First-principles data

Formula; Space group; System; Method; Remark; Result; measured
LiCaP; #189; (10-10)-oriented surface, 18.0-Å-thick slab; PBEsol; -; "average nearest-neighbor distance 2.696 Å; slab thickness between the outermost nuclei 16.90 Å; shortest interatomic distance d_min 2.566 Å"; -
Ir2Pt2GeSi3; #6; -; LDA; -; electronic DOS in a window of about ±0.4 eV centered on the Fermi energy 0.169 states/eV per atom; -
VSnSe4; #12; two-dimensional crystal, 1 layer thick; MACE-MPA-0 (machine-learned potential); doubtful: it includes the strain energy of another functional's geometry; E_form -0.44 eV atom⁻¹; -
Na3LiF4; Pm-3m; -; GW (G0W0 from PBE); -; calculated band gap 10.74 eV; -
alpha-SnSe; Pnma; sheet, 1 layer; rev-vdW-DF2; -; cleaving energy 0.50 J/m^2; -
BaSnS2; -; (010) film, about 12 Å thick; HSE06@PBE; -; ionization energy 4.11 eV; -
alpha-titanium; #194; (11-20)-oriented surface, 5.9-Å-thick slab; LDA; doubtful: it includes the strain energy of another functional's geometry; E_surf 2.20 J/m^2; Ti (P63/mmc): mean surface energy 1.7 J/m²
silicon-I; -; point defect As(Si), substitution level 1/32; PBEsol; -; "calculated max. energy gap near EF 0.363 eV; calculated ε(lowest unoccupied) − ε(highest occupied) 0.000 eV"; undoped Si (diamond structure, Fd-3m): band gap 1.12 eV
Ti4CN3; #123; (110)-oriented surface, 4.3-Å-thick slab; LDA; -; electronic DOS in a window of about ±0.2 eV centered on the Fermi energy 0.467 states/eV per atom; -
ZrNiSi2; Pmn21; (100) surface, 3.8 Å film; optB86b-vdW; doubtful; electronic DOS in a window of about ±0.2 eV centered on the Fermi energy 0.423 states/eV per atom; -
NaAsF6; -; (001) film, about 8 Å thick (on the ordered crystal's own axes), with Br for the outermost F; PBEsol; -; "average nearest-neighbor distance 1.909 Å; z_max − z_min of the atomic positions 9.133 Å; substituent–host nearest-neighbor distance in the film 2.332 Å"; -
Zr2Ta5C7; #12; point defect B(C) (site 3 of 4), substitution level 1/21; PBE; -; substitution energy E_sub 0.00 eV; -
CdHgZnS3; #8; (010)-oriented surface, 4.1-Å-thick slab; PBE+D3; -; electron affinity 3.52 eV; -
KNa2N9; #12; -; LDA; -; electron effective mass 1.10 m_0; -
CsAlS2; #227; -; PBE; doubtful; reciprocal of the direction-averaged inverse hole effective mass 0.966 m_0; -
Li3Al2; #166; -; rev-vdW-DF2; -; electronic DOS in a window of about ±0.2 eV centered on the Fermi energy 0.198 states/eV per atom; -
InAlGa2P4; #8; (010)-oriented surface, 4.0-Å-thick slab; PBE+D3(BJ); -; electron affinity 3.73 eV; -
beta-manganese pyrovanadate; #12; (110)-oriented surface, 5.1-Å-thick slab; PBE+U; -; net magnetic moment μ 0.91 μB/atom; -
Cu2TlS2; I4/mmm; (101) surface, 7.1 Å film; WC; -; workfunction 5.29 eV; -
rutile (titania); -; vanadium-for-titanium substitution, substitution level 1/8; LDA+U; -; max. atomic spin moment ms 0.959 μB; -
ordered Ge0.25Si0.75O2; #65; point defect Ag(Si) (site 1 of 2), substitution level 1/6; HSE06; -; "calculated max. energy gap near EF 2.911 eV; calculated ε(lowest unoccupied) − ε(highest occupied) 0.000 eV"; -
InCu3O2; R-3m; (0001) surface, 9.8 Å film; PBE; -; ionization energy 4.45 eV; -
TiSiO4; I41md; (110) surface, 4.4 Å film; revPBE; -; calculated band gap 3.31 eV; -
In2Ga4PAs5; #25; -; HSE06@PBE; -; "calculated max. energy gap near EF 1.020 eV; calculated ε(lowest unoccupied) − ε(highest occupied) 1.020 eV"; -
Ag3Cl2Br; #71; point defect Mg(Ag) (site 1 of 2), substitution level 1/15; PBE; -; "cell parameter a 4.051 Å; b 5.723 Å; lattice parameter c 12.06 Å; mean dopant–neighbour distance over the 6 closest atoms 2.627 Å; lattice volume change on a per-atom basis 1.385 %"; -
W3S4Se2; #8; two-dimensional crystal, 2 layers thick; r2SCAN+rVV10; doubtful; ionization energy 4.85 eV; -
TiSiC2; #156; (11-20)-oriented surface, 8.0-Å-thick slab; PW91; doubtful: it includes the strain energy of another functional's geometry; E_surf 1.93 J/m^2; -
GeSiC2; P-4m2; neutral Si-on-C antisite, 32-atom cell, from the pure elements; PET-OMat-S+D3(BJ) (machine-learned potential); -; formation energy 2.90 eV; -
Ga2Al2GeO8; #12; (001)-oriented surface, 15.2-Å-thick slab; WC; -; electron affinity 5.40 eV; -
yttrium orthoaluminate; #155; neutral point defect Y(i), supercell of 40 atoms; rVV10; -; "net magnetic moment of the simulation cell (spin only) 1 μB; max. atomic spin moment ms 0.350 μB"; -
ferroelectric sodium nitrite; -; neutral point defect V(Na), supercell of 32 atoms; PBE+D3(BJ); -; "net magnetic moment of the simulation cell (spin only) 0.998 μB; max. atomic spin moment ms 0.128 μB"; -
chalcopyrite magnesium silicon phosphide; -; (110)-oriented surface, 4.1-Å-thick slab; PBEsol; -; electron affinity 4.34 eV; -